Simulation summary

hcp Ag (P6₃/mmc), -0.75% biaxial strain in the (0001) plane
functional: GGA-PBE
D(E) averaged from about 0.2 eV below to about 0.2 eV above E_F: 0.289 states/eV per atom
average Fermi velocity: 13.31 10⁵ m/s
strain energy: 1.083 meV atom⁻¹
avg. in-plane stress (+ = tension): -1.230 GPa